First-principles data

orthorhombic Cs2 F1 O3 P1 [Pnma] by r²SCAN (remark: without LO-TO splitting) → maximum zone-center phonon frequency (no LO-TO splitting) 1188 cm⁻¹
Ba3Fe2NbO9 [P-3m1], at 300 K by r²SCAN+U → percentage ratio of third-order to harmonic forces under classical thermal sampling 17, percent of heat-carrying phonon scattering due to four-phonon processes 7, off-diagonal contribution to lattice thermal conductivity in percent 22
monoclinic Bi2 Hf1 Mg1 O6 [P2_1/c], Bi 4f core level, reference: bismuth, in space group 166 by r²SCAN → binding energy below the valence band edge 157.35 eV, XPS chemical shift 0.35 eV, initial-state term of the binding energy shift ΔE_B -0.85 eV, final-state contribution to the core-level shift 1.20 eV
monoclinic Ba6 S5 Te1 [C2/m], at a temperature of 300 K by r²SCAN+rVV10 → a-axis κ_ph within one 100 nm crystallite 1.9 W/(m K), b-axis κ_ph within one 100 nm crystallite 1.6 W/(m K), lattice thermal conductivity κ_L of an individual 100 nm crystallite along the c axis 1.9 W/(m K)
monoclinic At1 Ba2 H1 O1 [C2/m], at a temperature of 300 K by r²SCAN+rVV10 → median free path ℓ of the phonons that carry heat 9.5 nm, median group velocity of heat-carrying phonons 1.4 km/s, median relaxation time τ of the heat carriers 8.7 ps
orthorhombic Cl1 I1 Pb1 [Pnma] by r²SCAN+rVV10 → V/N 30.1 Å³ per atom
triclinic P1 S1 Sb1 [P1] by r²SCAN+rVV10 and r²SCAN → phonon frequency ω of the mode with the highest Raman intensity 272 cm⁻¹, % of total integrated Raman intensity in the dominant peak 44, Raman scattering efficiency of the most intense mode 43000 ×10⁻⁹ per cm per sr, total Raman scattering efficiency S 98000 ×10⁻⁹ per cm per sr, average electronic dielectric constant 9.54
tetragonal P2 Ru2 Y1 [I4/mmm] by r²SCAN → superconducting pairing gap 0.059 meV, London penetration depth λ_L 54 nm, coherence length ξ 1400 nm, electronic heat capacity coefficient renormalised by electron-phonon coupling 6.3 mJ/(K² mol of formula units), N(E_F) for both spins 0.38 per eV per atom, free-carrier plasma frequency 4.3 eV
orthorhombic Ca2 Co1 Cu1 N2 [Pmmm] by r²SCAN → energy above the convex hull 6 meV atom⁻¹, crystal binding energy relative to isolated atoms 4.41 eV atom⁻¹, density 4.25 g/cm^3
cubic Ge1 Hf1 Ni1 [F-43m] by r²SCAN → mean onsite force constant of the hafnium atoms 220 N/m, mean onsite force constant of the nickel atoms 181 N/m, mean onsite force constant of the germanium atoms 164 N/m
tetragonal Ba2 F6 Zn1 [I4/mmm] by r²SCAN → static dielectric constant ε_0 15.5
triclinic S1 Te1 [P1] by r²SCAN+rVV10 and r²SCAN → electron–LO-phonon coupling constant α_e 0.458, e⁻ polaron binding energy 8.1 meV, electron polaron effective mass 0.59 m₀, mean energy of the longitudinal polar phonons 17 meV